Task: estimate the TASK result for an O dangling bond (backed by one Ge) near the interface of GeO2 on Ge(110) (1.6 Å into the amorphous GeO2 from interface 1) (remark: one site in one model; one charge is only metastable; the defect moves or rebonds away from this site; a nearby site is lower; a lower state of another sort isn't counted; its rebonding leaves an atom further out short of a bond; the same calculation in HSE06 missed its lab check).
Answer: +1/0 CTL with respect to the VBM of Ge -1.30 eV